Calculated properties

Nb2Pb15Se3 in P-6m2, No. 187 was studied in r2SCAN, where its cell volume per atom equals 28.5 Å^3/atom.